{"compound": "AgMo₅", "space_group": "P2/m", "system": "-2% [001] uniaxial strain", "method": "GGA-PBE", "longest Ag–X distance (X = first-shell neighbor) [Å]": 3.217, "average Poisson strain [%]": 0.734}
{"compound": "BiAgO₂", "space_group": "Pmc2₁", "system": "+2% isotropic strain within the (001) plane", "method": "GGA-PBE", "longest Ag–X distance (X = first-shell neighbor) [Å]": 2.622}